Simulation summary

PBEsol predicts that a (001)-oriented surface of Fe₄Mn [I4/mmm] (21.0 Å film) has an avg. NN distance r_NN of 2.405 Å, a film thickness measured between the outermost atomic centers of 19.61 Å and a shortest interatomic distance d_min of 2.397 Å.
HISS predicts that a (100)-oriented surface of Zn₂MgSe₂Te [Imm2] (8.3 Å film) has a calculated direct gap E_g,dir of 3.455 eV.
HSE06 gives GaNi₂Ti [P4/mmm] an average DOS within approximately ±0.2 eV of the Fermi level of 0.514 states/eV per atom and an average band velocity magnitude at E_F of 3.668 10⁵ m/s.
r2SCAN predicts that HfMoN [P4/nmm] has a mean atomic volume of 13.1 Å³ per atom.